Computed values

Q: What does r²SCAN with HSE06 band edges give for the AlSb(001)–YGa<sub>6</sub> interface (remark: this method failed its lab check)?
A: The electron barrier height is 0.72 eV and the hole barrier height is 0.85 eV.

Q: What does r²SCAN with HSE06 band edges give for the ZnO(10-10)–PtSi interface (remark: this method failed its lab check)?
A: The electron barrier height is -0.07 eV and the hole barrier height is 2.57 eV.

Q: What does r²SCAN+rVV10 with HSE06 band edges give for the Pm-3m YZn(110)/R-3m Sr<sub>2</sub>NBr(10-14) contact (remark: this method failed a lab check: a barrier's change between two metals on one substrate)?
A: The electron barrier height is 0.96 eV and the hole barrier height is 1.92 eV.

Q: What does r²SCAN+rVV10 with HSE06 band edges give for the Pm-3m TiRu(110)/R-3m KDyS<sub>2</sub>(10-14) contact (remark: this method failed a lab check: a barrier's change between two metals on one substrate; 4f levels left out)?
A: The electron barrier height is 0.52 eV and the hole barrier height is 2.65 eV.